G0W0@ωB97X-D3(BJ)//ωB97X-D3(BJ) predicts that gaseous Ir(acac)(cod) (name: (acetylacetonato)(1,5-cyclooctadiene)iridium) (remark: not checked against measurements) has a binding energy of occupied level 37 (counted from the highest, with levels of like energy grouped) of 31.4 eV.